With PET-OMat-S (machine-learned potential), we obtain for InTlYCsI6 in R3, rhombohedral a formation energy per atom of -1.25 eV/atom. Calculations on WMoSi2C4 in P3m1 with DFT-LDA yield a formation energy per atom of 0.19 eV/atom. Calculations on TiCaF6 in Fm-3m, cubic with r²SCAN+D3(BJ) yield a formation energy per atom of -3.91 eV/atom. Calculations on TiAl2 in P6/mmm with r2SCAN meta-GGA yield a formation energy per atom of -0.35 eV/atom. Calculations on Ga2Te3 in P21/m, monoclinic with r2SCAN meta-GGA yield a formation energy per atom of -0.31 eV/atom. Experiment gives Ga2Te3 (α, F-43m) a formation enthalpy of -239 kJ/mol. Calculations on LiH2PO3S in Cm, monoclinic with MACE-MPA-0 (machine-learned potential) yield a formation energy per atom of -1.57 eV/atom. With mBEEF, we obtain for MgBa5 in P-62m, hexagonal a formation energy per atom of 0.09 eV/atom. With DFT-LDA, we obtain for Al2Ga5InAs8 in R3m, rhombohedral (remark: doubtful: it includes the strain energy of another functional's geometry) a formation energy per atom of -0.32 eV/atom. With r2SCAN meta-GGA, we obtain for Cu2SiSe2Te in Imm2, orthorhombic a formation energy per atom of -0.28 eV/atom. With rVV10, we obtain for AlGa3P2N2 in Pmm2, orthorhombic (remark: doubtful: it includes the strain energy of another functional's geometry) a formation energy per atom of -0.37 eV/atom. Calculations on W2SiGe in Pmmm with r2SCAN meta-GGA yield a formation energy per atom of 0.43 eV/atom. With r²SCAN+SOC, we obtain for Mo5Nb3 in Amm2, orthorhombic a formation energy per atom of -0.09 eV/atom. With r2SCAN meta-GGA, we obtain for In2Pd3AgAu2 in C222, orthorhombic a formation energy per atom of -0.35 eV/atom. Calculations on Hg5SSe3Te in Imm2, orthorhombic with DFT (PBEsol) yield a formation energy per atom of -0.18 eV/atom. With BLYP, we obtain for Pt2HfSc2 in P-3m1, trigonal a formation energy per atom of -1.10 eV/atom. With HSE06 hybrid DFT, we obtain for CaYCuZn in F-43m a formation energy per atom of -0.19 eV/atom. With DFT-LDA, we obtain for Fe2PtPd in P4/mmm a formation energy per atom of -0.07 eV/atom. With r2SCAN meta-GGA, we obtain for Li4Sr3BaSb4 in C2/m, monoclinic a formation energy per atom of -1.13 eV/atom. With DFT (PBEsol), we obtain for Sr2SSe in R3m, rhombohedral a formation energy per atom of -2.05 eV/atom. With PBEsol+D3(BJ), we obtain for Rb2AsCl5 in I4mm, tetragonal (remark: doubtful: it includes the strain energy of another functional's geometry) a formation energy per atom of -1.49 eV/atom. With rMS-RPBEl, we obtain for Sn4HfS10 in C2/m, monoclinic (remark: doubtful: it includes the strain energy of another functional's geometry) a formation energy per atom of -0.52 eV/atom. With DFT (PBEsol), we obtain for Ga4InP2As3 in R3m, rhombohedral a formation energy per atom of -0.30 eV/atom. With r2SCAN meta-GGA, we obtain for RbAu2PSe4 in I222 a formation energy per atom of -0.44 eV/atom. With DFT (PBEsol), we obtain for Al7P3As2Sb2 in R3m, rhombohedral a formation energy per atom of -0.35 eV/atom.